Calculated properties

formula & space group & system & theory & a-axis length [angstrom] & lattice parameter b [angstrom] & cell parameter along the c axis [angstrom] & average of the 14 shortest interatomic distances from the doping site [angstrom] & atomic volume change ΔΩ/Ω$_{0}$ [%] \\
\hline
Nb$_{3}$W$_{3}$Mo & Cm, #8 & chromium incorporated on the tungsten sublattice (CrW) (site 1 of 3), 1 in every 12 substituted & r2SCAN & 4.532 & 3.201 & 16.07 & 2.930 & -0.833 \\